Relaxed structures from a DFT study of O on Sb's site at the Sb core of the 90° Shockley partial in AlSb (F-43m)

They can include metastable forms and reference structures, such as a clean host or a free molecule. Learned potentials proposed many of the starting structures, and made any amorphous part.

The defect in the dipole's cell (Al288OSb287, charge -3), relaxed in r2SCAN:
576
Lattice="21.3824 -21.4636 0.0156 23.9224 21.4636 -0.0279 0 0 17.4789" pbc="T T T"
Sb 22.256 -18.339 0.029
Al 24.752 -17.433 0.027
Sb 24.644 -14.753 0.017
Sb 17.081 -14.745 0.019
Al 19.603 -13.85 0.02
Al 27.131 -13.803 0.007
Sb 11.958 -11.199 0.023
Sb 19.563 -11.168 0.015
Sb 27.104 -11.137 0.003
Al 22.088 -10.277 0.012
Sb 22.121 -7.598 0.012
Al 9.368 -6.684 0.023
Al 17.087 -6.694 0.006
Al 24.646 -6.697 0.007
Al 32.159 -6.657 0
Sb 39.449 -4.07 0.027
Sb 9.274 -4.001 0.027
Sb 17.221 -4.015 0.001
Sb 24.773 -4.02 0.006
Sb 32.224 -3.972 -0.006
Al 4.173 -3.132 0.025
Al 19.789 -3.122 0.009
Al 27.306 -3.114 0.005
Sb 20.173 -0.459 0.008
Sb 41.639 -0.463 -0.005
Al 1.244 0.449 0.049
Al 30.442 0.362 0
Al 39.116 0.442 0.011
Al 22.713 0.454 0.01
Sb 23.036 3.123 0.005
Sb 38.637 3.099 0.012
Sb 15.637 3.272 -0.005
Al 25.585 4.018 0.012
Al 41.137 4.039 -0.001
Al 18.128 4.101 0.005
Sb 33.347 6.591 0.021
Sb 25.696 6.699 0.005
Sb 18.197 6.76 0.004
Al 35.877 7.545 0.007
Al 20.703 7.63 0
Al 28.243 7.569 0.015
Sb 13.209 10.282 -0.015
Sb 20.72 10.298 0.002
Sb 28.269 10.257 0.005
Al 30.808 11.14 0.015
Al 15.709 11.166 0.007
Al 23.229 11.189 -0.001
Sb 15.677 13.825 0.032
Sb 30.773 13.834 0.001
Sb 23.182 13.864 -0.002
Al 18.165 14.733 0.003
Al 25.696 14.752 -0.003
Sb 25.581 17.429 -0.006
Al 20.533 18.325 -0.004
Al 34.626 -2.728 0.076
O 34.856 -0.857 0.076
Sb 3.795 -0.461 0.11
Al 8.664 0.43 0.072
Al 33.362 3.871 0.063
Al 15.093 0.684 0.325
Al 12.73 0.67 1.41
Al 35.048 -0.038 1.817
Sb 13.317 -3.899 2.025
Al 13.255 -6.609 2.123
Sb 31.686 -0.557 2.145
Sb 37.788 -0.477 2.097
Sb 34.716 2.775 2.113
Sb 11.943 3.182 2.062
Al 7.073 4.086 2.148
Al 9.482 7.662 2.12
Sb 18.493 -18.324 2.217
Al 21.001 -17.427 2.216
Sb 20.876 -14.75 2.204
Sb 28.374 -14.713 2.174
Al 15.767 -13.889 2.206
Al 23.387 -13.856 2.199
Sb 15.756 -11.185 2.195
Sb 23.345 -11.18 2.192
Sb 30.835 -11.147 2.164
Al 10.695 -10.261 2.214
Al 18.292 -10.277 2.203
Al 25.853 -10.27 2.19
Al 33.347 -10.287 2.173
Sb 18.331 -7.586 2.208
Sb 25.882 -7.603 2.186
Sb 33.324 -7.635 2.178
Sb 10.704 -7.54 2.204
Al 20.875 -6.696 2.2
Al 28.395 -6.706 2.178
Al 35.785 -6.669 2.176
Sb 5.493 -4.012 2.218
Sb 21.012 -4.015 2.207
Sb 28.494 -4.047 2.178
Sb 35.718 -3.989 2.201
Al 15.963 -3.067 2.165
Al 23.564 -3.109 2.196
Al 30.995 -3.119 2.185
Al 38.203 -3.118 2.195
Sb 23.951 -0.447 2.189
Al 26.546 0.431 2.161
Al 19.041 0.452 2.222
Al 42.8 0.469 2.193
Sb 4.615 3.116 2.195
Sb 19.297 3.129 2.19
Sb 26.863 3.106 2.178
Al 29.465 3.937 2.191
Al 37.214 3.89 2.169
Al 21.813 4.03 2.192
Al 14.387 4.166 2.151
Sb 29.524 6.641 2.185
Sb 37.164 6.611 2.181
Sb 21.927 6.708 2.186
Sb 14.451 6.809 2.182
Al 32.089 7.499 2.22
Al 16.959 7.644 2.188
Al 24.449 7.605 2.189
Sb 32.1 10.222 2.195
Sb 16.96 10.303 2.193
Sb 24.482 10.287 2.186
Al 19.463 11.185 2.186
Al 27.009 11.176 2.188
Sb 19.416 13.85 2.189
Sb 26.977 13.862 2.186
Al 21.911 14.751 2.184
Al 29.506 14.764 2.19
Sb 21.793 17.422 2.182
Al 24.283 18.326 2.178
Sb 23.942 21 2.192
Al 8.017 -3.05 2.252
Sb 16.546 -0.445 2.258
Al 5.11 0.456 2.27
Sb 7.712 -0.373 2.424
Sb 12.768 -0.406 3.94
Sb 14.5 -7.533 4.345
Al 12.159 -3.006 4.269
Sb 27.767 -0.467 4.344
Al 30.4 0.302 4.348
Al 38.98 0.443 4.301
Sb 15.554 3.121 4.313
Al 10.741 4.133 4.271
Sb 10.725 6.791 4.292
Sb 15.653 13.879 4.349
Sb 22.259 -18.338 4.402
Al 24.757 -17.435 4.398
Sb 17.078 -14.756 4.388
Sb 24.634 -14.762 4.385
Al 19.601 -13.859 4.388
Al 27.131 -13.856 4.375
Sb 11.959 -11.22 4.389
Sb 19.569 -11.178 4.382
Sb 27.081 -11.19 4.372
Al 22.094 -10.282 4.378
Al 29.583 -10.298 4.357
Al 14.48 -10.249 4.37
Sb 22.134 -7.604 4.376
Sb 29.576 -7.649 4.366
Al 32.081 -6.8 4.373
Al 17.062 -6.661 4.389
Al 24.658 -6.692 4.372
Al 9.449 -6.563 4.394
Sb 32.079 -4.179 4.368
Sb 17.161 -3.97 4.399
Sb 24.796 -4.021 4.371
Sb 39.44 -4.048 4.375
Sb 9.478 -3.825 4.401
Al 34.508 -3.169 4.437
Al 4.143 -3.144 4.393
Al 19.753 -3.102 4.385
Al 27.329 -3.111 4.37
Sb 34.194 -0.551 4.351
Sb 3.781 -0.469 4.392
Sb 41.553 -0.446 4.351
Al 15.269 0.431 4.414
Al 1.25 0.453 4.386
Al 22.716 0.452 4.391
Sb 30.732 2.997 4.365
Sb 23.052 3.123 4.37
Sb 38.58 3.11 4.368
Sb 8.248 3.26 4.365
Al 33.396 3.68 4.355
Al 18.056 4.025 4.364
Al 25.605 4.013 4.36
Al 41.101 4.025 4.367
Sb 33.372 6.468 4.365
Sb 18.165 6.703 4.368
Sb 25.713 6.701 4.364
Al 35.871 7.517 4.365
Al 20.676 7.597 4.368
Al 28.261 7.58 4.36
Al 13.216 7.677 4.358
Sb 13.202 10.327 4.356
Sb 20.703 10.27 4.367
Sb 28.297 10.278 4.364
Al 15.701 11.215 4.357
Al 23.213 11.172 4.37
Al 30.84 11.182 4.371
Sb 23.169 13.848 4.369
Sb 30.84 13.898 4.367
Al 25.681 14.74 4.368
Al 18.152 14.753 4.362
Sb 25.557 17.416 4.366
Al 20.522 18.347 4.358
Sb 20.149 -0.439 4.456
Al 8.824 0.666 4.709
Al 11.186 0.658 5.79
Sb 11.918 3.174 6.436
Sb 30.83 -11.172 6.538
Al 13.249 -6.612 6.55
Sb 13.306 -3.899 6.543
Al 23.567 -3.118 6.549
Al 30.998 -3.119 6.548
Sb 37.896 -0.48 6.528
Al 26.508 0.444 6.508
Al 42.789 0.458 6.54
Sb 26.856 3.114 6.541
Al 21.802 4.015 6.547
Al 29.448 3.965 6.521
Al 14.409 4.057 6.509
Sb 14.436 6.728 6.523
Sb 29.517 6.659 6.541
Al 32.091 7.482 6.53
Al 9.483 7.636 6.495
Al 16.933 7.629 6.541
Al 24.447 7.59 6.547
Sb 32.102 10.21 6.543
Sb 16.94 10.298 6.541
Al 19.451 11.172 6.546
Al 27.006 11.157 6.548
Sb 19.407 13.837 6.539
Sb 26.965 13.841 6.549
Al 29.492 14.733 6.547
Al 21.901 14.754 6.548
Sb 21.785 17.428 6.545
Sb 18.466 -18.334 6.587
Al 20.981 -17.439 6.586
Sb 20.866 -14.759 6.578
Sb 28.366 -14.717 6.576
Al 15.78 -13.869 6.569
Al 23.38 -13.864 6.572
Sb 15.762 -11.172 6.552
Sb 23.337 -11.186 6.567
Al 10.695 -10.272 6.57
Al 18.299 -10.279 6.563
Al 25.846 -10.276 6.555
Al 33.336 -10.298 6.562
Sb 33.321 -7.656 6.563
Sb 10.703 -7.55 6.573
Sb 18.34 -7.595 6.556
Sb 25.872 -7.606 6.56
Al 35.812 -6.761 6.583
Al 20.882 -6.704 6.557
Al 28.386 -6.711 6.554
Sb 28.493 -4.051 6.562
Sb 35.756 -4.12 6.593
Sb 5.465 -4.049 6.567
Sb 21.018 -4.027 6.552
Al 7.976 -3.077 6.567
Al 38.194 -3.143 6.558
Al 15.917 -3.035 6.605
Sb 31.629 -0.551 6.552
Sb 23.956 -0.458 6.55
Al 4.888 0.44 6.623
Al 18.828 0.461 6.623
Sb 34.731 2.967 6.627
Sb 4.604 3.12 6.572
Sb 19.27 3.123 6.555
Al 37.249 3.951 6.573
Al 7.072 4.086 6.578
Sb 21.921 6.698 6.551
Sb 37.182 6.653 6.557
Sb 24.477 10.272 6.551
Al 24.279 18.331 6.551
Sb 23.967 21.011 6.554
Sb 7.378 -0.453 6.665
Al 35.281 0.298 6.665
Sb 16.215 -0.36 6.773
Sb 11.154 -0.434 8.303
Al 11.789 -3.038 8.63
Al 30.231 0.377 8.593
Al 10.754 4.109 8.635
Al 27.12 -13.82 8.747
Sb 27.083 -11.159 8.743
Al 14.487 -10.282 8.741
Al 29.594 -10.281 8.723
Sb 14.531 -7.583 8.712
Sb 29.605 -7.623 8.735
Al 17.084 -6.697 8.744
Al 24.639 -6.702 8.744
Sb 32.151 -4.105 8.741
Sb 39.437 -4.098 8.728
Sb 17.217 -4.017 8.738
Sb 24.761 -4.028 8.746
Al 19.785 -3.124 8.739
Al 27.29 -3.117 8.727
Sb 20.168 -0.461 8.732
Sb 27.651 -0.458 8.725
Sb 41.619 -0.468 8.742
Al 39.083 0.408 8.711
Al 22.705 0.455 8.713
Sb 8.313 3.118 8.729
Sb 23.041 3.123 8.734
Sb 30.673 3.05 8.725
Sb 15.637 3.275 8.731
Al 25.594 4.014 8.723
Al 18.126 4.111 8.738
Sb 33.332 6.574 8.749
Sb 25.703 6.695 8.733
Sb 10.716 6.762 8.676
Sb 18.19 6.773 8.735
Al 35.866 7.532 8.739
Al 13.22 7.62 8.71
Al 20.701 7.631 8.735
Al 28.251 7.564 8.729
Sb 13.209 10.268 8.713
Sb 20.712 10.3 8.736
Sb 28.273 10.252 8.735
Al 30.819 11.113 8.739
Al 15.706 11.163 8.742
Al 23.224 11.187 8.734
Sb 30.778 13.814 8.734
Sb 23.173 13.863 8.735
Al 18.157 14.71 8.728
Al 25.689 14.748 8.735
Sb 25.574 17.426 8.735
Al 20.516 18.319 8.734
Sb 22.247 -18.347 8.774
Al 24.743 -17.442 8.769
Sb 17.064 -14.759 8.762
Sb 24.633 -14.763 8.758
Al 19.59 -13.861 8.762
Sb 11.953 -11.209 8.763
Sb 19.556 -11.178 8.755
Al 22.082 -10.284 8.751
Sb 22.114 -7.605 8.751
Al 32.115 -6.756 8.75
Al 9.369 -6.69 8.76
Sb 9.274 -4.005 8.765
Al 4.168 -3.136 8.766
Al 1.229 0.442 8.807
Al 8.663 0.426 8.811
Sb 38.576 3.069 8.761
Al 33.296 3.85 8.763
Al 41.089 4.02 8.752
Sb 15.664 13.818 8.761
Al 34.655 -3.267 8.857
Sb 3.784 -0.465 8.858
Al 15.097 0.685 9.06
Sb 35.103 -0.66 9.215
Al 12.734 0.668 10.147
Sb 13.317 -3.901 10.764
Sb 37.742 -0.615 10.769
Sb 11.945 3.179 10.801
Sb 20.865 -14.759 10.945
Sb 28.368 -14.727 10.913
Al 15.741 -13.911 10.946
Al 23.378 -13.863 10.94
Sb 15.741 -11.203 10.936
Sb 23.336 -11.187 10.933
Sb 30.824 -11.177 10.903
Al 18.279 -10.291 10.942
Al 25.845 -10.278 10.931
Al 33.344 -10.348 10.914
Sb 33.327 -7.71 10.915
Sb 18.319 -7.599 10.947
Sb 25.869 -7.608 10.927
Sb 10.704 -7.545 10.943
Al 20.862 -6.706 10.937
Al 28.383 -6.718 10.916
Al 13.254 -6.611 10.862
Sb 20.991 -4.024 10.943
Sb 28.475 -4.048 10.914
Al 30.994 -3.181 10.924
Al 38.222 -3.23 10.929
Al 15.963 -3.067 10.903
Al 23.536 -3.117 10.926
Sb 31.27 -0.506 10.872
Sb 23.856 -0.447 10.933
Al 26.406 0.463 10.887
Sb 4.615 3.108 10.932
Sb 19.299 3.132 10.922
Sb 26.833 3.122 10.922
Al 37.173 3.851 10.941
Al 21.817 4.029 10.925
Al 29.426 3.977 10.915
Al 7.072 4.075 10.886
Al 14.389 4.164 10.89
Sb 37.127 6.582 10.927
Sb 21.928 6.709 10.921
Sb 29.508 6.667 10.927
Sb 14.451 6.807 10.921
Al 9.476 7.638 10.86
Al 16.958 7.647 10.929
Al 24.452 7.601 10.92
Sb 32.1 10.213 10.938
Sb 16.953 10.308 10.939
Sb 24.482 10.283 10.92
Al 19.459 11.181 10.926
Al 27.011 11.17 10.921
Sb 19.407 13.845 10.926
Sb 26.977 13.856 10.921
Al 21.903 14.747 10.924
Al 29.507 14.755 10.921
Sb 21.781 17.418 10.921
Al 24.272 18.322 10.919
Sb 23.907 20.994 10.948
Sb 18.475 -18.337 10.957
Al 20.986 -17.435 10.957
Al 10.694 -10.267 10.953
Al 35.814 -6.825 11
Sb 5.494 -4.019 10.953
Al 8.017 -3.054 10.99
Sb 16.55 -0.445 10.994
Al 5.11 0.45 11.01
Al 19.046 0.453 10.954
Al 42.749 0.452 10.956
Sb 34.531 2.985 11.027
Al 32.082 7.487 10.96
Sb 35.769 -4.188 11.072
Sb 7.712 -0.377 11.163
Al 33.766 0.396 11.26
Sb 12.775 -0.406 12.679
Al 12.162 -3.006 13.008
Al 30.077 0.437 13.016
Al 10.742 4.127 13.012
Sb 10.724 6.784 13.036
Sb 22.264 -18.344 13.133
Al 24.759 -17.439 13.133
Sb 17.057 -14.778 13.127
Sb 24.631 -14.767 13.123
Al 19.585 -13.875 13.128
Al 27.128 -13.866 13.113
Sb 11.953 -11.222 13.133
Sb 19.556 -11.192 13.121
Sb 27.072 -11.202 13.111
Al 14.475 -10.254 13.112
Al 22.082 -10.293 13.119
Al 29.576 -10.323 13.094
Sb 29.559 -7.676 13.101
Sb 22.118 -7.615 13.115
Sb 14.496 -7.537 13.085
Al 32.079 -6.89 13.097
Al 17.058 -6.666 13.129
Al 24.639 -6.705 13.111
Al 9.45 -6.562 13.132
Sb 32.06 -4.268 13.091
Sb 39.451 -4.077 13.136
Sb 17.155 -3.973 13.139
Sb 24.757 -4.031 13.106
Sb 9.481 -3.825 13.139
Al 4.144 -3.149 13.128
Al 19.745 -3.105 13.127
Al 27.282 -3.131 13.094
Sb 3.78 -0.474 13.13
Sb 27.562 -0.46 13.089
Sb 41.452 -0.461 13.104
Al 1.249 0.448 13.121
Al 38.823 0.406 13.057
Sb 15.556 3.121 13.054
Sb 23.042 3.127 13.115
Sb 30.66 3.066 13.133
Sb 38.547 3.079 13.122
Sb 8.249 3.256 13.104
Al 18.059 4.022 13.102
Al 25.59 4.026 13.11
Al 41.085 4.002 13.106
Sb 18.167 6.7 13.106
Sb 25.706 6.71 13.108
Al 35.863 7.516 13.122
Al 20.678 7.595 13.108
Al 28.253 7.59 13.112
Al 13.218 7.661 13.104
Sb 13.205 10.307 13.109
Sb 20.703 10.27 13.108
Sb 28.293 10.285 13.108
Al 15.71 11.174 13.139
Al 23.214 11.168 13.107
Al 30.837 11.186 13.109
Sb 23.169 13.844 13.105
Sb 30.84 13.9 13.103
Al 18.161 14.725 13.121
Al 25.682 14.735 13.104
Sb 25.558 17.411 13.101
Al 20.521 18.341 13.105
Sb 20.128 -0.44 13.205
Al 15.276 0.431 13.154
Al 22.685 0.459 13.155
Sb 33.334 6.539 13.184
Sb 15.672 13.829 13.183
Al 34.488 -3.311 13.253
Al 33.317 3.795 13.272
Al 8.83 0.664 13.446
Sb 33.973 -0.711 13.794
Al 11.19 0.656 14.528
Sb 31.343 -0.67 15.063
Sb 11.918 3.173 15.179
Al 9.486 7.64 15.237
Sb 18.482 -18.337 15.312
Al 20.994 -17.439 15.315
Sb 20.867 -14.761 15.314
Sb 28.369 -14.714 15.315
Al 15.767 -13.89 15.311
Al 23.38 -13.868 15.31
Sb 15.753 -11.188 15.291
Sb 23.332 -11.191 15.306
Sb 30.835 -11.165 15.28
Al 10.694 -10.262 15.314
Al 18.291 -10.288 15.303
Al 25.841 -10.288 15.295
Al 33.343 -10.297 15.308
Sb 18.334 -7.602 15.296
Sb 25.855 -7.622 15.298
Sb 33.327 -7.649 15.313
Sb 10.703 -7.543 15.314
Al 20.875 -6.708 15.299
Al 28.369 -6.749 15.29
Al 13.25 -6.609 15.29
Sb 28.418 -4.092 15.287
Sb 5.468 -4.047 15.304
Sb 21.01 -4.03 15.294
Sb 13.306 -3.897 15.283
Al 30.934 -3.295 15.264
Al 38.214 -3.172 15.321
Al 7.979 -3.076 15.304
Al 23.556 -3.12 15.298
Al 15.918 -3.035 15.348
Sb 23.931 -0.457 15.317
Al 26.469 0.463 15.317
Al 42.774 0.453 15.26
Sb 4.608 3.122 15.308
Sb 19.269 3.121 15.298
Sb 26.83 3.128 15.303
Al 37.231 3.906 15.343
Al 21.798 4.017 15.296
Al 29.412 3.984 15.319
Al 7.075 4.088 15.316
Al 14.41 4.053 15.252
Sb 37.163 6.62 15.304
Sb 14.438 6.723 15.272
Sb 21.919 6.698 15.294
Sb 29.504 6.676 15.305
Al 32.064 7.54 15.327
Al 16.941 7.606 15.292
Al 24.444 7.593 15.295
Sb 16.957 10.27 15.307
Sb 24.477 10.274 15.292
Sb 32.09 10.251 15.302
Al 19.459 11.169 15.295
Al 27.005 11.16 15.294
Sb 19.418 13.837 15.3
Sb 26.966 13.843 15.288
Al 29.492 14.737 15.285
Al 21.911 14.752 15.29
Sb 21.794 17.427 15.286
Al 24.287 18.332 15.288
Sb 23.96 21.01 15.283
Al 35.801 -6.723 15.381
Sb 7.384 -0.451 15.402
Sb 37.837 -0.515 15.365
Al 4.896 0.442 15.355
Al 18.825 0.46 15.377
Sb 35.743 -4.046 15.458
Sb 16.213 -0.36 15.518
Sb 34.733 2.815 15.482
Al 35.276 0.069 15.996
Sb 11.154 -0.433 17.042
Al 11.789 -3.036 17.371
Sb 27.795 -0.465 17.427
Al 10.753 4.114 17.375
Sb 10.717 6.769 17.419
Al 14.492 -10.277 17.48
Al 29.616 -10.24 17.462
Sb 14.534 -7.579 17.452
Sb 29.645 -7.57 17.472
Sb 30.734 3.049 17.462
Sb 8.312 3.122 17.47
Al 13.22 7.63 17.454
